DFT results

Task: estimate the TASK on r²SCAN+rVV10 geometries result for a shorted capacitor of tetragonal (P4mm) PbTiO3 (001) between Rh(001) electrodes (17 cation planes thick, ending in PbO, fcc Rh strained to fit the film, abrupt single-domain model) (remark: the same calculation in r2SCAN+rVV10 missed its lab check; includes any change in the interface's bonding).
Answer: change in electron Schottky barrier height on polarization reversal (P away from minus toward the electrode) 0.33 eV

Task: estimate the TASK on r²SCAN+rVV10 geometries result for a wurtzite Al0.67Sc0.33N(0001) capacitor with short-circuited Al(111) electrodes (8 cation planes thick, ordered alloy with zigzag chains of the rarer cation, fcc Al strained to fit the film, abrupt single-domain model, with 1 N added for each outermost cation at its top interface, at the bottom electrode) (remark: the same calculation in r2SCAN+rVV10 missed its lab check; an electrode reconstructed; a band edge is near the Fermi level in r2SCAN+rVV10, so carriers may spill into the film; includes any change in the interface's bonding).
Answer: change in electron Schottky barrier height on polarization reversal (P away from minus toward the electrode) -0.40 eV

Q: What does PBEsol with a finer k-mesh on r²SCAN+rVV10 geometries give for a tetragonal PbTiO3(001) thin film (space group P4mm) with palladium (001) top and bottom electrodes shorted together (16 cation planes thick, ending in TiO2 below and PbO above, fcc Pd strained to fit the film, abrupt single-domain model, at the top electrode) (remark: the same calculation in r2SCAN+rVV10 missed its lab check; carriers spilled into the film in r2SCAN+rVV10, so barriers and fields reflect a pinned band edge, not the interface; includes any change in the interface's bonding)?
A: The change in electron Schottky barrier height on polarization reversal (P away from minus toward the electrode) is 0.71 eV.

Task: estimate the spin-polarized r²SCAN+rVV10 on geometries relaxed without spin result for a wurtzite-type AlN(0001) capacitor with C-terminated TiC(111) electrodes at zero bias (8 cation planes thick, rock-salt TiC strained to fit the film, abrupt single-domain model) (remark: the same calculation in r2SCAN+rVV10 missed its lab check; includes any change in the interface's bonding).
Answer: change in electron Schottky barrier height on polarization reversal (P away from minus toward the electrode) -2.66 eV